{"formula": "Ga2SeS", "sg": "P3m1", "xc": "rVV10", "frequency of the lowest Γ-point optical mode (negative values denote imaginary frequencies) [1/cm]": 20.95}
{"formula": "Pb4SSe2Te", "sg": "#123", "xc": "LDA", "frequency of the lowest Γ-point optical mode (negative values denote imaginary frequencies) [1/cm]": -46.38}
{"formula": "CoNiAgIr", "sg": "#25", "case": "uniaxially strained by +1% along [010], zero transverse strain", "xc": "r2SCAN", "frequency of the lowest Γ-point optical mode (negative values denote imaginary frequencies) [1/cm]": 76.31}
{"formula": "ZnSbP", "sg": "#24", "xc": "r2SCAN", "frequency of the lowest Γ-point optical mode (negative values denote imaginary frequencies) [1/cm]": 70.74}